Calculated properties

[r2SCAN+rVV10] initially bare Ru(0001), after adsorbing 11.9 N per nm², 0.76 nm² cell (remark: a rebuilt layer, which a real surface needn't reach; from a provisional projection): mean ICOHP per N-Ru bond, added N with 3 Ru neighbors = -5.02 eV, average N–Ru ICOBI of added N atoms coordinated to 3 Ru = 0.75